First-principles data

Ba3FeTiN4 [Cmce] was studied in r²SCAN, where its calculated bandgap equals 1.20 eV.
Within HSE, Sc2Cr3S12 [P321] is found to have a calculated bandgap of 0.73 eV.
Within r²SCAN, Ga5TiO4 [P-1] is found to have a calculated bandgap of 0.00 eV.
Within HSE, Y4TiF16 [P-1] is found to have a calculated bandgap of 6.10 eV.
NiC (nickel monocarbide) [R-3m] was studied in r²SCAN+rVV10, where its calculated bandgap equals 0.00 eV.
Ba3GaAs3 [Pnma] was studied in HSEsol, where its calculated bandgap equals 1.25 eV.
ordered Ba0.75Ca0.25O [Amm2] was studied in HSE, where its calculated bandgap equals 3.75 eV.
Pb5HfO8 [P2/m] was studied in r²SCAN+rVV10, where its calculated bandgap equals 1.96 eV.
Ag5AlS4 [Pc] was studied in r²SCAN+rVV10, where its calculated bandgap equals 0.63 eV.
Within r²SCAN, defect chalcopyrite ZnGa2Se4 [I-4] is found to have a calculated bandgap of 2.04 eV. When it is measured, the band gap is 2.2 eV (defect chalcopyrite, 298 K, approximate).
Within DD-r²SCANH with spin-orbit coupling, NaGaSe2 [I4/mcm] is found to have a calculated bandgap of 3.03 eV.
Au5Ge2As3 [P21] was studied in r²SCAN+rVV10, where its calculated bandgap equals 0.00 eV.
CaFeScO4 [P2_1/m] was studied in r²SCAN+U, where its calculated bandgap equals 2.05 eV.
CeRe4Al2 [Cmmm] was studied in HSE, where its calculated bandgap equals 0.00 eV.
Ag5S3 [P-1] was studied in r²SCAN+rVV10, where its calculated bandgap equals 0.80 eV.
Within r²SCAN, CaAgCuCl4 [P21] is found to have a calculated bandgap of 2.22 eV.